Computed values

OH-terminated amorphous SiO2 (4.1 OH nm⁻²), reaction AsH3 → AsH2* + H* (with the H going to the surface's O, opening one of the surface's Si-O bonds), lateral cell area 1.45 nm², under 10 Pa of gas | transition-state theory on optB88-vdW//r2SCAN+rVV10 (remark: r2SCAN+rVV10 missed its lab check on sticking probabilities; one patch of a glass that a learned potential made; the product can fall back, so it assumes a further step that takes 1 s; the slab has a lower form) | log10(net TOF / s⁻¹) at 150 °C, without competing reactions: -20.2 | log10(net TOF / s⁻¹) at 250 °C, without competing reactions: -18.2 | log10(net TOF / s⁻¹) at 350 °C, without competing reactions: -17.0 | log10(net TOF / s⁻¹) at 450 °C, without competing reactions: -16.1
pristine W(110), reaction Mo(NtBu)2(NMe2)2 → Mo(NtBu)2(NMe2)* + NMe2* (Mo(NtBu)2(NMe2)2 = bis(tert-butylimido)bis(dimethylamido)molybdenum) at a full inhibitor layer of butanethiol (bound by BuSH → C4H9* + S* + ½ H2; 2.7 per nm²), lateral cell area 1.48 nm², under 10 Pa of gas | transition-state theory on rev-vdW-DF2//r2SCAN+rVV10 (remark: not checked against measurements; an unconfirmed saddle; the inhibitors move aside, over an unknown barrier; the product can fall back, so it assumes a further step that takes 1 s; with estimated vibrations) | log10(net TOF / s⁻¹) at 150 °C, without competing reactions: -21.7 | log10(net TOF / s⁻¹) at 250 °C, without competing reactions: -21.3 | log10(net TOF / s⁻¹) at 350 °C, without competing reactions: -21.0
Si(100)-2×1:H, with a single H on every dimer atom, reaction Si-H* + Mo(PhEt)2 → Si-Mo(PhEt)(PhEt·H)* (Mo(PhEt)2 = bis(ethylbenzene)molybdenum), lateral cell area 1.18 nm², under 10 Pa of gas | transition-state theory on HSE06-D3(BJ)//r2SCAN+rVV10 (remark: r2SCAN+rVV10 missed its lab check on sticking probabilities; a lower path may exist; a structure isn't fully relaxed; an electron probably moves on adsorption; crowded by its periodic images; the product can fall back, so it assumes a further step that takes 1 s; the saddle may be that of another motion) | log10(net TOF / s⁻¹) at 150 °C, without competing reactions: -14.6 | log10(net TOF / s⁻¹) at 250 °C, without competing reactions: -14.7 | log10(net TOF / s⁻¹) at 350 °C, without competing reactions: -14.7 | log10(net TOF / s⁻¹) at 450 °C, without competing reactions: -14.7
amorphous MoO3 with an OH density of 4.1 nm⁻², as a model of native Mo oxide, reaction O-H* + MoO2Cl2 → O-MoO2Cl* + HCl at a full inhibitor layer of butylphosphonic acid (bound by BuPO3H2 + OH* → PC4H10O3* + H2O; 3.4 per nm²), less one molecule per cell,, lateral cell area 1.46 nm², under 10 Pa of gas | transition-state theory on HSE06-D3(BJ)//r2SCAN+rVV10 (remark: not checked against measurements; from a constrained structure, not a true saddle; one patch of a glass that a learned potential made; the products lie above the transition state; the reference layer relaxed to a lower form; with estimated vibrations) | log10(net TOF / s⁻¹) at 250 °C, without competing reactions: -3.3 | log10(net TOF / s⁻¹) at 400 °C, without competing reactions: -2.8 | log10(net TOF / s⁻¹) at 550 °C, without competing reactions: -2.4
pristine Mo(110), reaction IMe → C5H7N2* + H* (by C-H scission; IMe = 1,3-dimethylimidazol-2-ylidene), lateral cell area 1.12 nm², under 10 Pa of gas | transition-state theory on rev-vdW-DF2//r2SCAN+rVV10 (remark: this method missed its lab check on sticking probabilities; assumes that the H is carried off) | log10(net TOF / s⁻¹) at 150 °C, without competing reactions: 3.5 | log10(net TOF / s⁻¹) at 250 °C, without competing reactions: 4.3 | log10(net TOF / s⁻¹) at 350 °C, without competing reactions: 4.3 | log10(net TOF / s⁻¹) at 450 °C, without competing reactions: 4.3
bare Ru(0001), reaction [C6H17N2Si]* + Hf(OtBu)4 → OtBu* + [C6H17N2Si]Hf(OtBu)3* (Hf(OtBu)4 = tetrakis(tert-butoxo)hafnium) at a full inhibitor layer of bis(dimethylamino)dimethylsilane (bound by SiMe2(NMe2)2 → SiC6H17N2* + ½ H2; 1.9 per nm²), 1.57 nm² cell, gas at 10 Pa | transition-state theory on rev-vdW-DF2//r2SCAN+rVV10 (remark: not checked against measurements; a structure isn't fully relaxed; from a constrained structure, not a true saddle; the final products' energy is unknown; with estimated vibrations) | log10(net TOF / s⁻¹) at 150 °C, without competing reactions: -48.6 | log10(net TOF / s⁻¹) at 250 °C, without competing reactions: -40.3 | log10(net TOF / s⁻¹) at 350 °C, without competing reactions: -34.7
pristine Cu(111), reaction OctSH → SH* + C8H17* (OctSH = 1-octanethiol), lateral cell area 1.48 nm², under 10 Pa of gas | transition-state theory on r2SCAN+rVV10 (remark: this method missed its lab check on sticking probabilities; the product can fall back, so it assumes a further step that takes 1 s; with estimated vibrations) | log10(net TOF / s⁻¹) at 150 °C, without competing reactions: 1.0 | log10(net TOF / s⁻¹) at 250 °C, without competing reactions: 0.6 | log10(net TOF / s⁻¹) at 350 °C, without competing reactions: -1.3 | log10(net TOF / s⁻¹) at 450 °C, without competing reactions: -3.3
a-Si2N2O (NH2: 1.7 nm⁻², OH: 3.4 nm⁻², NH: 3.4 nm⁻²), reaction O-H* + Si2H6 → O-SiH3* + SiH4, lateral cell area 1.18 nm², under 10 Pa of gas | transition-state theory on HSE06-D3(BJ)//r2SCAN+rVV10 (remark: r2SCAN+rVV10 missed its lab check on sticking probabilities; its edge-sharing tetrahedra may be unusually reactive; one patch of a glass that a learned potential made; the slab has a lower form; with estimated vibrations) | log10(net TOF / s⁻¹) at 150 °C, without competing reactions: -12.8 | log10(net TOF / s⁻¹) at 250 °C, without competing reactions: -10.3 | log10(net TOF / s⁻¹) at 350 °C, without competing reactions: -8.7 | log10(net TOF / s⁻¹) at 450 °C, without competing reactions: -7.4